Computed values

At the WC level, PtPdCu₂ [Fm3̄m] shows a density of electronic states g(E) within roughly 0.2 eV on either side of the Fermi level of 1.244 states/eV per atom and an average electron speed at the Fermi level of 2.344 10⁵ m/s.

According to WC, LaYGa₂ [Amm2] has a density of electronic states g(E) within roughly 0.2 eV on either side of the Fermi level of 0.793 states/eV per atom and an average electron speed at the Fermi level of 2.373 10⁵ m/s.

According to AM05, β-W (-1.5% biaxial strain parallel to (001)) has a density of electronic states g(E) within roughly 0.2 eV on either side of the Fermi level of 0.308 states/eV per atom, a strain energy per atom of 16.98 meV atom⁻¹ and a mean in-plane stress σ∥ (positive = tensile) of -11.79 GPa.

According to OFR2, CoB [Pnma] has a density of electronic states g(E) within roughly 0.2 eV on either side of the Fermi level of 0.212 states/eV per atom.